Computed values

Within r2SCAN meta-GGA, In5AgBa6 [Cmmm] is found to have an interband ε2 (3 eV) of 4.8 and an interband ε2 (5 eV) of 3.6.
Cu2IrNi6 [C2/m] was studied in r2SCAN meta-GGA, where its mean Bader charge (Ni) equals 0.06 e, its mean Bader charge (Ir) equals -0.42 e and its mean Bader charge (Cu) equals 0.04 e.
ScTaAg [P4/nmm] was studied in r2SCAN meta-GGA, where its electrons per atom (filled shells, Sc 3d) equals 1.9, its band centre from the Fermi level (filled shells, Sc 3d) equals -1.65 eV, its electrons per atom (filled shells, Ta 5d) equals 4.1, its band centre from the Fermi level (filled shells, Ta 5d) equals -1.80 eV, its electrons per atom (filled shells, Ag 4d) equals 9.8 and its band centre from the Fermi level (filled shells, Ag 4d) equals -5.13 eV.
Within r2SCAN meta-GGA, Hf2ZrNi3PdAs4 [Pm] is found to have a mean Bader charge (Hf) of 1.69 e, a mean Bader charge (Zr) of 1.61 e, a mean Bader charge (Ni) of -0.23 e, a mean Bader charge (Pd) of -0.44 e and a mean Bader charge (As) of -0.97 e.
Within r2SCAN meta-GGA, NiZrAs2 [P4/nmm] is found to have a volume of 16 Å³/atom.
Within r2SCAN meta-GGA, CoZr10Sb5 [I422] is found to have a sizes of spin moments (with spin-orbit coupling, Co) of 1.73 μB and a net spin moment (with spin-orbit coupling) of 1.43 μB per formula unit.
Er2LaRb3Te6 [C2/m] was studied in r2SCAN+rVV10 shifted to the HSE06 gap (remark: 4f levels left out), where its computed onset above band gap equals 0.76 eV, its onset of direct absorption at 10 per μm equals 2.97 eV, its direct absorption at 589 nm equals 0.00 per μm and its efficiency of an ideal solar cell 0.5 μm thick by direct absorption equals 4.9 %.
Within r2SCAN meta-GGA, Pt8Cr [I4/mmm] is found to have a computed band gap of 0.0 eV.